Calculated properties

NaGaP in C2/m by r2SCAN+rVV10 => bulk modulus 49 GPa
TeF$_{4}$ (tellurium tetrafluoride) in P2$_{1}$2$_{1}$2$_{1}$, gap: HSE06 by the Bethe-Salpeter equation (on r2SCAN's bands) => binding energy of the lowest singlet exciton by the Bethe-Salpeter equation 1.599 eV, height of the first bright exciton above the lowest singlet 0.000 meV, separation of the lowest singlet from the first that isn't dark 0.000 meV, total oscillator strength of the first bright exciton 3.45 per nm³, best-polarised oscillator strength of the first bright exciton 10.3 per nm³, height of the lowest singlet exciton above the lowest triplet 1050.1 meV
CaSb$_{2}$O$_{6}$ (calcium metaantimonate) in P4$_{2}$/mnm, (100) face by r2SCAN+rVV10 => ionization energy 8.16 eV
Pd$_{3}$Bi$_{2}$As in Cmc2$_{1}$, neutral missing Bi atom (VBi), Bi-rich conditions by r2SCAN => formation energy 1.22 eV
Sr$_{2}$AuP in P2$_{1}$/m by G0W0 from r2SCAN (with r2SCAN's spin-orbit coupling added) => calculated least direct gap by G0W0 with spin-orbit coupling 1.39 eV, calculated excess of the least direct gap over the band gap by G0W0 with spin-orbit coupling 0.00 eV
Ba$_{12}$Sr$_{4}$ZrTi$_{15}$O$_{48}$ in R3m by r2SCANh => net magnetic moment 0.00 μB/atom
FePd$_{8}$(211) surface in I4/mmm by r2SCAN => work function 4.70 eV
ZnAl$_{2}$SiN$_{4}$ in I-42m by HSE06 => calculated band gap 4.53 eV
Ba$_{2}$CuSi in R3m by r2SCAN => shear modulus 6 GPa, Young's modulus 17 GPa
spinel-type HgAl$_{2}$Se$_{4}$ by r2SCAN => bulk modulus 71 GPa; vs measured: HgAl2Se4 (defect chalcopyrite, I-4): bulk modulus = 66 GPa
NdFe5Ga7 in Imm2, (001) surface by r2SCAN => surface energy 1.27 J/m2
CaPdCu in Pnma by r2SCAN+rVV10 => density 6.21 g/cm³, cohesive energy 3.99 eV/atom, states at Fermi level 0.331 per eV per atom
ErCuW2O8 in P-1 by r2SCAN => density 7.94 g/cm³, energy above competing phases 23 meV/atom
ZnSnF$_{4}$(100) surface in C2 by DD-RSH-CAM, as a correction to r2SCAN+rVV10 => electron affinity by DD-RSH-CAM 1.53 eV, ionisation energy by DD-RSH-CAM at the most stable face 7.58 eV
C15 LaMg$_{2}$(311) surface in Fd-3m by r2SCAN => surface energy 0.87 J/m2
Ba$_{8}$Ta$_{7}$O$_{24}$ in P3m1 by r2SCAN => bulk modulus 130 GPa
ZrIr$_{2}$Si$_{2}$(001) surface in I4/mmm by PET-MAD, on structures that it relaxed and DFT didn't (remark: on (001), with the saddle 0.22 eV below the gas) => barrier to splitting gaseous H2 by a learned potential, which relaxed the structures 0.00 eV
CaGa2I6 in R3 by r2SCAN+rVV10 => volume 39.7 Å³/atom
Pb$_{8}$Sn$_{7}$RuTe$_{16}$(010) surface in Cm by r2SCAN+rVV10 (remark: perhaps lowered by a distortion) => surface energy 0.41 J/m2
BeHf$_{6}$N$_{4}$(10-1) surface in C2/m by the study of adsorption in HSE06+D4 (starting from r2SCAN's structures) => adsorption energy of O by HSE06+D4 -2.712 eV
Ag$_{2}$MgSiSe$_{4}$ in I-42m, neutral missing Ag atom (VAg) by r2SCAN+rVV10 => change of the net moment by a vacancy 0.00 μB
LiLa$_{8}$Ag$_{7}$O$_{16}$(11-3) surface in P-1 by r2SCAN => surface energy 0.57 J/m2
BiIrO$_{4}$ in P2$_{1}$/c by r2SCANh => calculated band gap 0.34 eV
CrGeO$_{2}$(001) surface in R-3m by r2SCAN => work function 4.53 eV